Simulation summary

r2SCAN+U with 0 eV on Mn run on alpha-manganese molybdate, u: Mn 0 finished: η_OER = 0.70 V, free energy change from *OH to *O = 1.93 eV, free energy of adsorption ΔG_ads of OH = 0.91 eV
r2SCAN+U with 5 eV on Ni run on murdochite-type Ni6MnO8 (space group Fm-3m), face: (1 0 0), u: Ni 5 finished: η_OER = 0.65 V, free energy change from *OH to *O = 1.88 eV, free energy of adsorption ΔG_ads of OH = 1.82 eV
r2SCAN+U run on orthorhombic Mo2O5 (molybdenum pentoxide) (space group Pmmn) finished: η_OER = 0.83 V, free energy change from *OH to *O = 1.50 eV, absolute deviation of ΔG_O − ΔG_OH from 1.6 eV = 0.10 eV
r2SCAN+U run on NiO (space group Fm-3m) finished: η_OER = 0.75 V, free energy change from *OH to *O = 1.98 eV, free energy of adsorption ΔG_ads of OH = 1.96 eV, absolute deviation of ΔG_O − ΔG_OH from 1.6 eV = 0.38 eV
DFT-r2SCAN run on rhombohedral NiGe(BO3)2 (space group R-3), face: (1 0 4) finished: η_OER = 0.65 V, free energy change from *OH to *O = 1.81 eV, free energy of adsorption ΔG_ads of OH = 1.88 eV
r2SCAN+U with 4 eV on Fe run on cubic Fe2GeO4 (iron orthogermanate) (space group Fd-3m), face: (0 0 1), u: Fe 4 finished: η_OER = 1.26 V, free energy change from *OH to *O = 2.49 eV, free energy of adsorption ΔG_ads of OH = 0.61 eV
r2SCAN+U with 4 eV on Mn run on hausmannite (trimanganese tetraoxide), face: (0 0 1), u: Mn 4 finished: η_OER = 0.97 V, free energy change from *OH to *O = 2.20 eV, free energy of adsorption ΔG_ads of OH = 1.72 eV
r2SCAN+U with 3 eV on V run on MgVO3 (space group Cmcm), u: V 3 finished: η_OER = 0.66 V, free energy change from *OH to *O = 1.24 eV, free energy of adsorption ΔG_ads of OH = 0.68 eV
r2SCAN+U run on double perovskite barium manganese tungstate, face: (1 0 0) finished: η_OER = 1.13 V, free energy change from *OH to *O = 1.49 eV, free energy of adsorption ΔG_ads of OH = -0.51 eV
r2SCAN+U run on tetragonal Zn3Mn9O16 (space group P-4m2), face: (0 0 1) finished: η_OER = 0.75 V, free energy change from *OH to *O = 1.98 eV, free energy of adsorption ΔG_ads of OH = 1.25 eV